formula; case; theory; remark; result
Nb2O5 (amorphous); reaction Nb-O + H2 → Nb-H + H-O of one molecule with one Nb-O bond, attack at Nb 5-fold coordinated by O, leaving O 2-fold coordinated by Nb with a 99° bond angle, one 1.88 Å bond chosen for low TS and product energies; transition-state theory on r2SCAN+rVV10; "not checked against measurements; a learned potential made the glass; the search is unsure in glasses with a metal; reducing the cations instead may be far more favourable; the attacked bond doesn't fully break; no tunnelling or back reaction"; "log10 of the first-order rate constant in s⁻¹ at 400 °C for a molecule adjacent to the bond 9.8; log10 of the number of reactions per bond per second at 400 °C when equilibrated with the gas at 1 bar -1.3; log10 of the first-order rate constant in s⁻¹ at 900 °C for a molecule adjacent to the bond 11.1; log10 of the number of reactions per bond per second at 900 °C when equilibrated with the gas at 1 bar 2.1"
PSG with a 1:8 P:Si atomic ratio (modeled as Si32P4O74); reaction P=O + HCl → P(Cl)-OH of one molecule with one P=O bond, at one 1.45 Å P=O bond of the attacked PO4 unit, selected for low transition-state energy, the doubly bonded O bound to 1 P; transition-state theory on r2SCAN+rVV10; "not checked against measurements; the glass is a bond-switching model; may be several orders of magnitude too high; the highest of 2 saddles; no tunnelling or back reaction"; "log10 of the first-order rate constant in s⁻¹ at 25 °C for a molecule adjacent to the bond -7.5; log10 of the number of reactions per bond per second at 25 °C when equilibrated with the gas at 1 bar -9.2"
inward H diffusion at the FM Co(0001) surface; weakest-bound adatom at 10.5 H/nm² coverage (5 per cell), other adatoms staying on the surface, most stable surface site → most stable site within 2.15 Å below the surface, tunneling neglected; rev-vdW-DF2 + harmonic transition-state theory; not checked against measurements; "log₁₀ rate constant (s⁻¹) at 200 °C 3.9; log₁₀ rate constant (s⁻¹) at 300 °C 5.5; log₁₀ rate constant (s⁻¹) at 400 °C 6.7"
inward diffusion of F at the Rh(100) surface; the most weakly bound atom of an adsorbed layer of 10.4 F atoms/nm² (6 per cell), with the others left on the surface, from its most stable site on the surface to that up to 2.15 Å deep; RPBE + harmonic transition-state theory on rescaled rev-vdW-DF2 geometries and vibrations; "not checked against measurements; rough, as the saddle is mainly a motion of other atoms; the saddle leads to a state with another adatom moved"; "log₁₀ rate constant (s⁻¹) at 200 °C -14.7; log₁₀ rate constant (s⁻¹) at 300 °C -9.9; log₁₀ rate constant (s⁻¹) at 400 °C -6.5"
out-diffusion of H at the tetragonal MoSi2(110) surface terminated by both Mo and Si; H adlayer at 9.3 atoms nm⁻², 5 per cell, its weakest-bound atom from the most stable site 2.15–4.3 Å deep to the most stable site no deeper than 2.15 Å, other adatoms left on the surface, no tunneling; RPBE + harmonic transition-state theory on rescaled rev-vdW-DF2 geometries and vibrations; not checked against measurements; "log₁₀ rate constant (s⁻¹) at 200 °C 8.3; log₁₀ rate constant (s⁻¹) at 300 °C 9.2; log₁₀ rate constant (s⁻¹) at 400 °C 9.8"
P in-diffusion at the Si/Ti-terminated C54-TiSi2(131) surface; axes a < b < c, 1.4 P atoms/nm², from the most stable surface site to the most stable site at most 2.15 Å below the surface; r2SCAN+rVV10 + harmonic transition-state theory on rescaled rev-vdW-DF2 geometries and vibrations; "not checked against measurements; the saddle leads to a state with a displaced host atom"; "log₁₀ rate constant (s⁻¹) at 200 °C -33.0; log₁₀ rate constant (s⁻¹) at 300 °C -25.0; log₁₀ rate constant (s⁻¹) at 400 °C -19.5"
inward diffusion of C at the Al-terminated γ-TiAl(110) surface; indices of the four-atom cell, 1.5 C atoms/nm², from its most stable site on the surface to that up to 2.15 Å deep; BEEF-vdW + harmonic transition-state theory on rescaled rev-vdW-DF2 geometries and vibrations; not checked against measurements; "log₁₀ rate constant (s⁻¹) at 200 °C -1.7; log₁₀ rate constant (s⁻¹) at 300 °C 0.9; log₁₀ rate constant (s⁻¹) at 400 °C 2.7"
hybrid organosilica glass (SiCOH) with CH2 substituted for one in four bridging oxygens (simulation cell Si32C16O48H32); reaction Si-O + CH3OH → Si-OCH3 + H-O of one molecule with one Si-O bond, one site chosen for a low-lying TS, d(Si–O) = 1.63 Å, ∠Si–O–Si = 134°, 4 O on the attacked Si, 2 Si on the leaving O; transition-state theory on r2SCAN+rVV10; "not checked against measurements; the glass is a bond-switching model; may be several orders of magnitude too high; no tunnelling or back reaction"; "log10 of the first-order rate constant in s⁻¹ at 25 °C for a molecule adjacent to the bond -10.0; log10 of the number of reactions per bond per second at 25 °C when equilibrated with the gas at 1 bar -10.1"